{"compound": "melt-quenched amorphous Fe76Y10Co8B6", "method": "r2SCAN", "remark": "a learned potential made the glass; this method failed its lab check", "vibrational thermal conductivity at 300 K [W/(m K)]": 0.77}
{"compound": "melt-quenched amorphous Fe60Co28Zr12", "method": "r2SCAN", "remark": "a learned potential made the glass; this method failed its lab check", "vibrational thermal conductivity at 300 K [W/(m K)]": 0.83}